Simulation summary

Formula, Space group, System, Functional, Remark, Result
amorphous InGaZnO4, -, "O atom (bonded to 2 In and 1 Zn; 2.88 Å from the defect) at an O vacancy holding one H (charge +1; as H on metal; the missing O was bonded to 2 In and 2 Zn; nearest metals Zn at 1.9 Å, In at 2.0 Å, In at 2.4 Å, Zn at 2.5 Å and Zn at 3.8 Å)", DFT-r2SCAN, such values missed their lab check; a learned potential made the glass, ¹⁷O quadrupole coupling C_Q (eQV_zz/h) 3.69 MHz; ηQ 0.35
the reaction HCOOH* + F* → HCOO* + HF* on Mo(321), -, -, optB88-vdW//rev-vdW-DF2, not checked against measurements, "reaction energy relative to isolated adsorbed species, without coadsorbate interactions 0.71 eV"
the aqueous cleavage of the B-O bond of B(OH)2-OSi(OH)3 (a cluster model of borosilicate glass) by HF, -, "3 further explicit waters, etchant at 1 mol/L, an alternative to the lowest path found, associative path", r²SCAN-D4/SMD//B3LYP-D4, this method missed its lab check, activation free energy at 25 °C (largest rise from the reactants or any earlier minimum) 41.9 kJ/mol
amorphous In-Ga-Zn oxide (In:Ga:Zn = 1:1:4), -, "O atom (bonded to 2 Ga and 2 Zn; 2.94 Å from the defect) at an O vacancy holding one H (charge +1; as H on metal; the missing O was bonded to 1 In, 1 Ga and 2 Zn; nearest metals Ga at 1.9 Å, Zn at 2.0 Å, In at 2.5 Å, Zn at 2.6 Å and Zn at 3.3 Å)", DFT-r2SCAN, "not checked against measurements; a learned potential made the glass; without the cell's charged background, about 0.2 eV higher per unit of positive charge; with the core hole its sign may differ", "initial-state chemical shift of the O 1s binding energy from its mean in the defect-free film 1.46 eV; O 1s binding energy shift in the initial-state approximation, relative to the same atom without the defect 0.15 eV"
zinc-blende BP, F-43m, "O on P's site, neutral, 1 unpaired electron, 1e20 defects/cm³", r²SCAN + T-matrix and Boltzmann transport, this method missed its lab check; leaves out scattering by the defect's spin or reorientation, "κL (300 K, boundary MFP 20 nm) 28.4 W/(m K); κL (300 K, boundary MFP 100 nm) 68.6 W/(m K); κL (300 K, boundary MFP 1000 nm) 138 W/(m K)"
tetragonal (P42/nmc) ZrO2 with S on 6.25% of the anion sites, -, "stress-free, Zr32O60S4 cell", DFT-HSE06, "the same calculation in r2SCAN+rVV10 missed its lab check; the tetragonal cell is distorted, and is tetragonal only on average", mean static relative permittivity at constant strain 33.4; lowest principal static dielectric constant at constant strain 20.6; second-largest principal static permittivity at constant strain 34.3; largest principal static dielectric constant at fixed strain 45.2
layer of C adatoms on the (111) surface of Rh, -, supercell area of 1.01 nm², r²SCAN+rVV10//rev-vdW-DF2, the surface itself rearranges; the slab's lower magnetic state isn't used, "average formation energy per adsorbed species at 12.9 per square nanometre, relative to CH4 and H2 in the gas phase 2.74 eV"
Ag, Fm-3m, "free-standing (111) slab, 4.98 nm thick,, 21-layer slab", PBEsol on rescaled r²SCAN geometries, this method missed its lab check on elements' work functions, work function 4.65 eV